We ran r2SCAN+rVV10 on the neutral cesium vacancy (10-fold site) in Cs$_3$PdH$_5$ (space group P4/mbm, No. 127) (supercell of 36 atoms) and found that its largest spin moment on one atom is 0.103 μB.
Experiment gives V2O3 (monoclinic) an ordered moment of 1.2 μB (for V, low-temperature phase). When V$_2$O$_3$ (space group R$\bar{3}$, No. 148) is calculated with HSE06, the largest spin moment on one atom is 1.726 μB.
We ran r²SCAN on BaSrV4Mo2O16 (space group C2/m) and found that its largest spin moment on one atom is 1.392 μB.
We ran PBEsol on the (100) surface of GdCrO3 (space group Pnma) (11.0 Å film) (remark: not the ground state) and found that its largest spin moment on one atom is 6.889 μB.